Simulation summary

HfAuZn4 (space group P6/mmm) / PET-MAD-S 1.6 (machine-learned potential) / shear modulus (VRH average) 45.81 GPa / aggregate Young's modulus Y (VRH) 121.0 GPa / single-crystal elastic constant C11 188.0 GPa / single-crystal elastic constant C12 73.09 GPa / single-crystal elastic constant C13 75.68 GPa / single-crystal elastic constant C33 188.8 GPa
Mo2RhNi (space group Pmmm), (110) slab, 4.4 Å film / DFT (PBEsol) / vacuum work function 4.96 eV
Ta6NbWC8 (space group Immm), neutral Ta monovacancy (V_Ta) (site 3 of 3), 32-atom cell, from the pure elements / TM (remark: doubtful: it includes the strain energy of another functional's geometry) / formation enthalpy 4.43 eV
W2MoS5Te (space group P3m1), As replacing S (As_S) (site 2 of 5), 1 in 20 / rVV10 / ΔE_sub 1.83 eV